When the band of the C-C stretch of CH bonded to two C (mixed with the bend of CH bonded to two C; the 2nd highest in wavenumber of 3 such; one mode per cell) at the reacting site after the step O-H* + SiPh(OMe)3 → O-SiPh(OMe)2* + MeOH on hydroxyl-covered (0001) face of alpha-Al2O3 with 15.3 bridged OH groups/nm² (1.4 nm² supercell) is calculated with rev-vdW-DF2 (remark: the product may have lower forms), the average bond length for the stretching mode is 1.405 Å.
We ran HSE06 on r2SCAN+rVV10 geometries on layered hexagonal (held flat) GaN with P on 4.17% of the anion sites (stress-free, Ga48P2N46 cell) (remark: not checked against measurements) and found that its relative energy with respect to the wurtzite phase is 509.4 meV per formula unit.
We ran HSE06 hybrid DFT on manganese substituting for gallium (MnGa) in gallium phosphide (GaP) (charge 0, spin 2, about C3v symmetry, nucleus: P with 4 Ga at 2.36 Å, 5.98 Å from the atom with the most spin, mean of 3 alike) and found that its local spin population from Voronoi analysis is -0.026 electrons and its p-orbital spin population in the atom's PAW sphere is -0.018 electrons.
We ran DD-PBE0 on HSE06 geometries on a pair made of carbon substituting for oxygen and tungsten substituting for hafnium (CO–WHf) in monoclinic hafnium oxide (P21/c, #14) (charge +1, spin 1/2, on the O site with 4 Hf at a mean 2.20 Å, about C1 symmetry, nucleus: Hf with 6 O at 2.02 to 2.29 Å and 1 C at 2.33 Å, 2.33 Å from the atom with the most spin) (remark: this charge is never the stable one) and found that its local spin population from Voronoi analysis is 0.019 electrons.
When the band of the C-H stretch of CH3 bonded to Al and Ru (the lower in wavenumber of 2 such; one mode per cell) at the reacting site after the step AlMe3 → AlMe2* + Me* on Ru(0001) with a (2×2) O adlayer at quarter-monolayer coverage in hcp hollows (1.0 nm² supercell) is calculated with DFT (PBEsol) (remark: the product may have lower forms), the average bond length for the stretching mode is 1.119 Å.
We ran DFT (PBEsol) on interphase-boundary diffusion of Fe along coincidence-matched Cu(111)/β-Si3N4(0001) (coincidence-site match of 9:1 surface cells, θ = 0°, Si3N4 strain -0.3%, -0.3%) (remark: the same calculation in r2SCAN missed its lab check; an idealized interface; may depend on the cell's width) and found that its Fe interstitial(cy) migration barrier along [-101] is 2.22 eV and its Fe interstitial(cy) migration barrier along [1-21] is 2.22 eV.
We ran transition-state theory with Eckart tunneling on PW6B95-D3(BJ)//ωB97X-D3(BJ) on the gas-phase reaction HF + SiCl(OSiH3)3 → HCl + SiF(OSiH3)3 (second reactant: a molecular model of a chloride; surface modeled: silica) (remark: not checked against measurements) and found that its log10 rate constant (cm3 molecule-1 s-1, 100 °C, high-P limit) is -29.3, its log10 rate constant (cm3 molecule-1 s-1, 200 °C, high-P limit) is -26.0, its log10 rate constant (cm3 molecule-1 s-1, 300 °C, high-P limit) is -23.8 and its log10 rate constant (cm3 molecule-1 s-1, 400 °C, high-P limit) is -22.2.
We ran harmonic transition-state theory on rev-vdW-DF2 on the AlI3 + NiCl2 → AlClI3 + NiCl reaction with all species adsorbed on Al-terminated NiAl(100) (remark: this method missed its lab check on barriers; an adsorbate has partly split; close to its periodic image, so may depend on the cell's size; further bonds break past the saddle) and found that its log10 of the backward rate constant in site⁻¹ s⁻¹ at 300 °C and unit coverages is 5.9.
We ran r2SCAN on HSE06 geometries on a gallium-vacancy complex (GaGe–VGe) in germanium (Ge) (at the measured lattice, charge -2, spin 1/2, about Cs symmetry, nucleus: Ge with 3 Ge at 2.49 to 2.52 Å, with the most spin, mean of 2 alike) (remark: probably depends on the cell's size; sensitive to the k-mesh) and found that its local spin population from Voronoi analysis is 0.153 electrons.
We ran G0W0@ωB97X-D3(BJ)//ωB97X-D3(BJ) on gaseous Au(PF3) (name: (trifluorophosphine)gold) (remark: not checked against measurements) and found that its BE of occupied level 13 (levels counted from the highest, degeneracies grouped) is 20.1 eV, its BE of occupied level 14 (levels counted from the highest, degeneracies grouped) is 23.3 eV, its BE of occupied level 15 (levels counted from the highest, degeneracies grouped) is 39.0 eV and its BE of occupied level 16 (levels counted from the highest, degeneracies grouped) is 40.5 eV.
We ran dielectric-dependent r2SCAN hybrid on r2SCAN geometries on interstitial H at the Frank partial of interstitial type in C (Fd-3m) (Burgers vector 1/3⟨111⟩, line along ⟨110⟩, fault plane (111), core structure: 5/7 ring, with every atom fourfold, one defect per 10.1 Å of line) (remark: the same calculation in r2SCAN missed its lab check in Si) and found that its binding energy to the dislocation in charge state 0 (positive = attractive) is 4.04 eV.
When an ordered monolayer of the amine C6H7N (R-NH2 → RNH2*, R = phenyl) on bare Ni(111) (3.21 molecules per nm², 1 per cell) is calculated with rev-vdW-DF2, the ⟨N_bonds⟩ (molecule–surface) is 1 per molecule and the adsorbate nitrogen to surface nickel bond length is 2.06 Å.
When the product complex of the gas-phase silylation Ru(Me-amd)2(CO)2 + SiH2Cl2 → Ru(Me-amd)(SiHCl2)(CO)2 + HMe-amd (singlet; HMe-amd: N,N'-dimethylacetamidine, Me-amd: N,N'-dimethylacetamidinate) is calculated with ωB97X-D3(BJ), the entropy relative to the separated reactants at 298 K and 1 bar is -191.8 J/(mol K) and the total Hirshfeld charge of the reactant 1 fragment is 0.16 e.
We ran r2SCAN+rVV10 on a shorted capacitor of polar (Pca21) ZrO2 (001) between Ti-ended TiN(111) electrodes (8 cation planes thick, rock-salt TiN strained to fit the film, abrupt single-domain model, polarization counted from cubic fluorite, with 1 O removed for each outermost cation at its top interface, at the bottom electrode) (remark: this method missed its lab check; a band edge is near the Fermi level in r2SCAN+rVV10, so carriers may spill into the film; electrons in the film probably pin an interface's barrier; includes any change in the interface's bonding) and found that its ΔΦB for electrons (P away from electrode − P toward electrode) is 0.58 eV.
We ran r2SCAN on HSE06 geometries on Al on Si's site next to Si on Hf's site in HfSiO4 (I41/amd) (charge 0, spin 1/2, about C1 symmetry, nucleus: Al with 4 O at 1.73 to 1.87 Å, part of the defect, 1.87 Å from the atom with the most spin) (remark: a lower, rearranged state exists; the sign means little, as η is near 1) and found that its ²⁷Al quadrupolar coupling constant is 7.44 MHz.
We ran DD-PBE0 on HSE06 geometries on a pair made of sodium substituting for magnesium and an oxygen vacancy (NaMg–VO) in magnesium oxide (MgO) (charge 0, spin 1/2, about C4v symmetry, nucleus: O with 5 Mg at 2.02 to 2.11 Å and 1 Na at 2.21 Å, 4.8 Å from the atom with the most spin, mean of 4 alike) and found that its isotropic hyperfine interaction with the oxygen-17 nucleus is -8.77 MHz, its ¹⁷O anisotropic HFCC A_aniso (A∥ = A_iso + 2A_aniso) is -1.87 MHz, its ¹⁷O NQCC is 1.16 MHz and its local spin population from Voronoi analysis is 0.011 electrons.
We ran HSE06 ΔSCF on r2SCAN+rVV10 geometries on a surface Zn atom (bonded to 2 F and O, and to C of the adsorbate; 1.2 Å below the adsorbate-free surface's top heavy atom) beside reacted AlMe2Cl (split into C2H6Al (on F, O and Zn) and Cl (on Zn)) on ZnO(10-10) (wurtzite), fluorinated, 11.9 F per square nanometre (adsorbate coverage of 0.75 per nm²) (remark: its lab check passed, but had no case like this; the surface is metastable, as it has a lower form; its calibration, in a metal, may not carry over; other products may be lower) and found that its binding energy Eb of the zinc 2p3/2 level with respect to the vacuum level of the surface without adsorbates (calibrated to one measured line) is 1028.48 eV.
When a Ga atom (with a share of the trapped electrons; neighbours O at 1.91, 1.93 and 2.00 Å; nearest metal Zn at 2.60 Å; 1.48 Å from the defect) at an O vacancy (charge 0; the missing O was bonded to 1 Ga and 2 Zn; nearest metals Ga at 1.5 Å, Zn at 1.5 Å, Zn at 2.2 Å, Zn at 3.2 Å and Zn at 3.6 Å) in amorphous gallium-zinc oxide (1:5 Ga:Zn) is calculated with HSE06 ΔSCF on r2SCAN geometries (remark: not checked against measurements; a learned potential made the glass), the core-electron binding energy shift ΔCEBE of Ga 2p from the Ga mean in the defect-free film is -0.50 eV.
We ran r2SCAN ΔSCF on r2SCAN+rVV10 geometries on an S atom (bonded to 6 F) of intact adsorbed SF6 on pristine (-111) facet of m-ZrO2 (adsorbate coverage of 0.75 per nm²) (remark: its lab check passed, but had no case like this; less sure, as electrons probably drifted into a level that the hole pulls down; functionals disagree widely) and found that its binding energy Eb of the sulfur 2p3/2 level with respect to the vacuum level of the surface without adsorbates (calibrated to one measured line) is 178.66 eV.
We ran harmonic transition-state theory on RPBE//rev-vdW-DF2 on the reaction SiHCl3* → SiCl3* + H* on Si-terminated Mo3Si(110) precovered with 14.8 F per nm² (1.35 nm² cell) (remark: the surface itself rearranges; the layer rearranges into a lower form than its reference; the layer has a lower arrangement that the search missed; counts from the reactant's rearranged layer; the top may be too high, as its layer is in a higher form than the reactant's; may include a further rebuilding of the surface; the barrier may be too low, as DFT didn't follow the whole path; the reactant is unbound in this method, so this means little) and found that its log10 k_fwd (s⁻¹) at 200 °C is -15.8, its log10 k_fwd (s⁻¹) at 300 °C is -11.0 and its log10 k_fwd (s⁻¹) at 400 °C is -7.6.
We ran harmonic transition-state theory on optB88-vdW//rev-vdW-DF2 on the reaction Al(CH3)* → Al* + CH3* on Al-terminated Al3Ta(110) precovered with 17.2 Al per nm² (1.4 nm² surface supercell) (remark: the same calculation in rev-vdW-DF2 missed its lab check on clean surfaces' barriers; the saddle has no imaginary mode on a rigid slab) and found that its log10 k_fwd (s⁻¹) at 200 °C is 4.1, its log10 k_fwd (s⁻¹) at 300 °C is 5.4 and its log10 k_fwd (s⁻¹) at 400 °C is 6.3.
When the band of the rock of CH2 bonded to two C (the highest in wavenumber of 5 such; one mode per cell) at the reacting site after the step O-H* + Ir(EtCp)(cod) → O-Ir(cod)* + EtCpH (cod = 1,5-cyclooctadiene) on α-cristobalite SiO2(101) surface with 4.9 single silanol groups per nm² (1.6 nm² supercell) is calculated with rev-vdW-DF2 (remark: not checked against measurements; the product may have lower forms), the absolute IR intensity A per cell (E-field perpendicular to the surface) is 1.3 km/mol.
We ran HSE06 on r2SCAN geometries on an O atom (bonded to 1 Ga and 3 Zn at 1.96 to 2.06 Å) in amorphous mixed oxide of indium, gallium and zinc in the atomic proportions 1:3:6 (pristine, quenched model 6) (remark: such values missed their lab check; a learned potential made the glass) and found that its electric quadrupole coupling constant C_Q of the O-17 nucleus is 3.38 MHz.
We ran HSE06 hybrid DFT on Sc on Sn's site in rutile SnO2 (P42/mnm) (net spin 2 μB at charge +1 and 1 μB at charge 0) (remark: such energies were too low in their lab check) and found that its vertical emission energy for radiative electron capture at charge state +1 is 1.26 eV and its vertical valence-band-to-defect transition energy, initial charge +1 is 1.60 eV.